crystal & symmetry & system & functional & remark & result \\
\hline
Mo3VSe3Te5 & P3m1 & at 1.5 GPa & HSE & - & calculated bandgap energy 0.00 eV \\
brookite TiO2 & Pbca & +1.5% uniaxial strain along [100] & PET-MAD-S 1.6+D3(BJ) (machine-learned potential) & - & strain-induced change in total energy 1.397 meV per atom; applied uniaxial stress (σ > 0 for tension) 2.837 GPa \\
Ta2TiGe3C6 & P3m1 & - & r²SCAN & - & formation energy per atom 0.16 eV atom⁻¹ \\
Mg$_{2}$S$_{2}$SeTeZn$_{2}$ & Pm & in the Mg$_{2}$Cd$_{2}$S$_{2}$TeSe lattice & GGA-PBEsol & - & median optical excitation energy 5.046 eV \\
Ga$_{2}$Hf$_{5}$O$_{2}$Zr & Amm2 & - & r²SCAN & - & calculated bandgap energy 0.00 eV \\
AlAuPt$_{2}$ & P4/mmm & - & EAM (force field) & doubtful: it relaxed to a cell whose proportions differ from the given one's by over 8% & bulk modulus B$_{0}$ 206 GPa \\
CsKTeF6 & P312 & +1.2% shear strain between [0001] and [11-20] & HSE & - & energy at which optical absorption first reaches 10 per micrometre 5.540 eV; optical reflectivity at a wavelength of 589 nm 3.578 %; RI at 589 nm 1.466; 589 nm extinction coefficient 0.000; RI at 193 nm 0.955; 193 nm extinction coefficient 1.257 \\
CoMgV$_{2}$ & F$\bar{4}$3m & - & PBEsol+SOC & - & magnetic moment per atom 0.73 μB per atom \\